First-principles data

Task: estimate the PBE0-D3(BJ) result for the gas-phase reaction SeMe2 + H2O → SeMe(OH) + CH4 (remark: not checked against measurements; the barrier from the reactants' complex may be much higher).
Answer: one-step activation enthalpy at 298 K relative to the separated reactants 333.9 kJ/mol and S(TS) − ΣS(separated reactants) at 298 K and 1 bar, one step -139 J/(mol K)

Q: What does r2SCAN-D4//PBE0-D3(BJ) give for the gas-phase reaction CoCp(cod) + NH3 → Co(NH2)(cod) + CpH (cod: 1,5-cyclooctadiene) (remark: not checked against measurements; the saddle lies below the separated products; the products need a change of spin; the barrier from the reactants' complex may be much higher)?
A: The one-step activation enthalpy at 298 K relative to the separated reactants is 196.6 kJ/mol.

Task: estimate the r2SCAN-D4//PBE0-D3(BJ) result for the gas-phase reaction Ta(NEt2)5 + H2O → Ta(NEt2)4(OH) + HNEt2 (remark: not checked against measurements; the reactants first form a complex; the barrier from the reactants' complex may be much higher).
Answer: one-step activation enthalpy at 298 K relative to the separated reactants -6.9 kJ/mol

Q: What does PBE0-D3(BJ) give for the gas-phase reaction Ir(hfac)(CO)2 → Ir(CF3)(CO)2 + CF3C(O)CHCO (hfac: hexafluoroacetylacetonate) (remark: the same calculation in ωB97M-V missed its lab check on main-group barriers; the saddle lies below the separated products; a bond opens before this saddle, over an unknown barrier)?
A: The ΔH‡_298 (single step) is 255.2 kJ/mol and the one-step entropy of activation (298 K, 1 bar) is 5 J/(mol K).

Q: What does PBE0-D3(BJ)//ωB97X-D3(BJ) give for the gas-phase conversion of SnCl₄ to Sn(SiH₃)Cl₃ via silylation by SiH₄ with release of HCl (remark: not checked against measurements)?
A: The activation enthalpy at 298 K relative to the separated reactants on the singlet surface is 174.1 kJ/mol.

Q: What does ωB97M-V//PBE0-D3(BJ) give for the gas-phase reaction AlH2F → AlH + HF (remark: not checked against measurements)?
A: The ΔH^‡(298 K), single step is 327.0 kJ/mol, the Δ‡G (one step, 298 K, 1 bar) is 324 kJ/mol, the Δ‡G (one step, 500 K, 1 bar) is 322 kJ/mol and the Δ‡G (one step, 700 K, 1 bar) is 320 kJ/mol.

Q: What does CCSD(T)//ωB97X-D3(BJ) give for Pt(CH₃)₂(CO)₂ + SiH₄ → PtH(SiH₃)(CH₃)₂(CO)₂ (gas phase, oxidative addition) (remark: the same calculation in ωB97M-V missed its lab check on activation energies; its basis overbinds saddles with such heavy atoms, so the barrier is probably too low)?
A: The activation enthalpy at 298 K relative to the separated reactants on the singlet surface is 82.0 kJ/mol.

Q: What does r2SCAN-D4//PBE0-D3(BJ) give for the gas-phase reaction Si(NEt2)4 + HF → SiF(NEt2)3 + HNEt2 (remark: not checked against measurements; the barrier from the reactants' complex may be much higher)?
A: The one-step activation enthalpy at 298 K relative to the separated reactants is 34.8 kJ/mol.